First-principles data

| crystal | symmetry | system | method | result |
|---|---|---|---|---|
| zinc silicate-I | - | Cr(Si) | the study of a defect (r2SCAN, against HSE06's band edges) | defect's formation energy in mid-gap, under the growth that favours it 0.97 eV |
| diamond (carbon) | - | Tl(C) | the study of a defect (r2SCAN, against HSE06's band edges) | defect's formation energy in mid-gap, under the growth that favours it 17.82 eV |
| rhombohedral Ag2HfO6Te | R3 | N(O) | the study of a defect (r2SCAN, against HSE06's band edges) | defect's formation energy in mid-gap, under the growth that favours it 4.53 eV |
| monoclinic fluorosulfuryl azide | Cc | P(S) | the study of a defect (r2SCAN+rVV10, against HSE06's band edges) | defect's formation energy in mid-gap, under the growth that favours it 1.80 eV |
| orthorhombic In2O5Sn | Pnma | Zn(i) | the study of a defect (r2SCAN, against HSE06's band edges) | defect's formation energy in mid-gap, under the growth that favours it -1.28 eV; interstitial's formation energy in mid-gap, from its element -1.75 eV |
| orthorhombic Al2N3Y | Cmc21 | As(i) | the study of a defect (r2SCAN, against HSE06's band edges) | defect's formation energy in mid-gap, under the growth that favours it 5.51 eV; interstitial's formation energy in mid-gap, from its element 4.77 eV |
| AgZn3GaS5 | P1 | As on S's site | the study of a defect (r2SCAN, against HSE06's band edges) | defect's formation energy in mid-gap, under the growth that favours it 0.95 eV |
| CdIn4As4S | R3m | interstitial N | the study of a defect (r2SCAN+rVV10, against HSE06's band edges, with one trapped carrier's self-interaction removed) | defect's formation energy in mid-gap, under the growth that favours it 3.81 eV; interstitial's formation energy in mid-gap, from its element 2.78 eV |
| β-zinc diphosphide | - | Ni(i) | the study of a defect (r2SCAN, against HSE06's band edges) | defect's formation energy in mid-gap, under the growth that favours it 1.54 eV; interstitial's formation energy in mid-gap, from its element 0.95 eV |
| monoclinic Mg2Ni3O8 | C2/m | Pd(Ni) | the study of a defect (r2SCAN, against HSE06's band edges) | defect's formation energy in mid-gap, under the growth that favours it 0.21 eV |
| monoclinic AgHg2InS4 | Cm | Au(In) | the study of a defect (r2SCAN+rVV10, against HSE06's band edges) | defect's formation energy in mid-gap, under the growth that favours it 1.28 eV |
| Cd2Ge2AsP3 | C2 | Cu on Cd's site | the study of a defect (r2SCAN, against HSE06's band edges) | defect's formation energy in mid-gap, under the growth that favours it 0.35 eV; defect's formation energy in mid-gap on its cheapest site, under the growth that favours it 0.35 eV |
| monoclinic AsBePSi | Cc | Ni(Si) | the study of a defect (r2SCAN, against HSE06's band edges) | defect's formation energy in mid-gap, under the growth that favours it 1.91 eV |
| triclinic cadmium pyroborate | P-1 | Cu(i) | the study of a defect (r2SCAN, against HSE06's band edges) | defect's formation energy in mid-gap, under the growth that favours it 0.90 eV; mid-gap cost of interstitial Cu from its element 0.90 eV |
| Sb16Se21S3 | P-1 | interstitial Cu | the study of a defect (r2SCAN+rVV10, against HSE06's band edges) | defect's formation energy in mid-gap, under the growth that favours it 0.40 eV; interstitial's formation energy in mid-gap, from its element 0.14 eV |
| tetragonal GeS4Si | I-4 | Rh(Ge) | the study of a defect (r2SCAN, against HSE06's band edges) | defect's formation energy in mid-gap, under the growth that favours it 2.42 eV |
| triclinic bismuth tantalate | - | P(i) | the study of a defect (r2SCAN, against HSE06's band edges) | defect's formation energy in mid-gap, under the growth that favours it 1.40 eV; interstitial's formation energy in mid-gap, from its element -1.44 eV |
| orthorhombic hafnium carbodiimide | Pbcn | Rh(Hf) | the study of a defect (r2SCAN, against HSE06's band edges) | defect's formation energy in mid-gap, under the growth that favours it 2.71 eV |
| orthorhombic CuGaSeTe | I212121 | Pd(Cu) | the study of a defect (r2SCAN+rVV10, against HSE06's band edges) | defect's formation energy in mid-gap, under the growth that favours it 1.19 eV |
| tetragonal CdSb2 | I4122 | N(i) | the study of a defect (r2SCAN+rVV10, against HSE06's band edges) | defect's formation energy in mid-gap, under the growth that favours it 2.72 eV; interstitial's formation energy in mid-gap, from its element 1.69 eV |
| orthorhombic HgSe4Zn3 | Pmn21 | Au(Hg) | the study of a defect (r2SCAN+rVV10, against HSE06's band edges, with one trapped carrier's self-interaction removed) | defect's formation energy in mid-gap, under the growth that favours it 0.83 eV |
| ZnTe | P6422 | Cu on Zn's site | the study of a defect (r2SCAN+rVV10, against HSE06's band edges) | defect's formation energy in mid-gap, under the growth that favours it -0.03 eV |
| monoclinic magnesium metavanadate | C2/m | Ti(V) | the study of a defect (r2SCAN, against HSE06's band edges) | defect's formation energy in mid-gap, under the growth that favours it 1.97 eV; defect's formation energy in mid-gap on its cheapest site, under the growth that favours it 1.97 eV |
| orthorhombic GeO8Ti3 | C222 | Al(Ge) | the study of a defect (r2SCAN, against HSE06's band edges) | defect's formation energy in mid-gap, under the growth that favours it 0.44 eV |
| rhombohedral Mg4SSe3 | R3m | Ga(i) | the study of a defect (r2SCAN+rVV10, against HSE06's band edges) | defect's formation energy in mid-gap, under the growth that favours it 1.95 eV; interstitial's formation energy in mid-gap, from its element 1.95 eV |
| tetragonal GaIn3Sb4 | I-42m | N(i) | the study of a defect (r2SCAN+rVV10, against HSE06's band edges) | defect's formation energy in mid-gap, under the growth that favours it 3.46 eV; interstitial's formation energy in mid-gap, from its element 2.43 eV |
| trigonal Ge3O8Si | P3221 | Ni(i) | the study of a defect (r2SCAN, against HSE06's band edges) | defect's formation energy in mid-gap, under the growth that favours it 1.22 eV; interstitial's formation energy in mid-gap, from its element 1.11 eV |
| MgHg2CdSe4 | I-42m | interstitial H | the study of a defect (r2SCAN+rVV10, against HSE06's band edges) | defect's formation energy in mid-gap, under the growth that favours it 0.97 eV |
| tetragonal BeMgP4Sn2 | I-4 | Sc(Sn) | the study of a defect (r2SCAN, against HSE06's band edges) | defect's formation energy in mid-gap, under the growth that favours it 1.63 eV; defect's formation energy in mid-gap on its cheapest site, under the growth that favours it 1.63 eV |
| β-GeS2 | P21/c | P on Ge's site | the study of a defect (r2SCAN+rVV10, against HSE06's band edges) | defect's formation energy in mid-gap, under the growth that favours it 0.40 eV |
| 8H-SiC | P63mc | B on Si's site | the study of a defect (r2SCAN, against HSE06's band edges, with one trapped carrier's self-interaction removed) | defect's formation energy in mid-gap, under the growth that favours it 1.64 eV |
| monoclinic Al7N8Y | Cm | C(N) | the study of a defect (r2SCAN, against HSE06's band edges) | defect's formation energy in mid-gap, under the growth that favours it 1.59 eV |